Simulation summary

PBEsol gives CdRb2GeSe4 (I-4) (same cell size and shape as K2CdGeSe4) an E_onset (α = 10 μm⁻¹) of 2.320 eV, a R(589 nm) of 25.55 %, a n(589 nm) of 3.041, a k (589 nm) of 0.097, a n(193 nm) of 1.889 and a k (193 nm) of 1.742.